Simulation summary

## substitutional Mg at the Ni site 0.2 Å below the Al/Ni-terminated NiAl(110) surface, Mg moves off-site on relaxation
BEEF-vdW on rescaled rev-vdW-DF2 geometries results
remark: the same calculation in rev-vdW-DF2 missed its lab check on pure metals
ΔE for host + Mg(s) → host with Mg replacing one Ni + Ni(s, ferromagnetic): 0.47 eV
segregation energy ΔE_seg referenced to a like site 4.2 Å beneath the surface (negative values favour this site): -1.60 eV

## Al_Ir in the first atomic plane of stepped Ir(211)
rev-vdW-DF2 results
remark: this method missed its lab check on pure metals
E_f(Al_Ir) with respect to solid Al and Ir: -2.27 eV
segregation energy ΔE_seg referenced to a like site 4.6 Å beneath the surface (negative values favour this site): -1.00 eV